At the transition-state theory on HSE06-D3(BJ)//r2SCAN+rVV10 (no better than guessing on published processes) level, the initial uptake of Mo(CO)6 with no inhibitor on Ge(100)-(2×1) surface with two H per dimer (one on each atom) versus an amorphous SiO2 surface with 4.1 OH sites per nm² (precursor at 10 Pa) (remark: r2SCAN+rVV10 missed its lab check on sticking probabilities; first steps on ideal surfaces, not a film's selectivity; one patch of a glass that a learned potential made; the slab has a lower form; this approach missed its lab check on selectivity) shows a log10 of the uptake rate on H-terminated Ge normalized to that on SiO2 at 150 °C of -4.3, a log10 of the uptake rate on H-terminated Ge normalized to that on SiO2 at 250 °C of -3.2 and a log10 of the uptake rate on H-terminated Ge normalized to that on SiO2 at 350 °C of -2.5.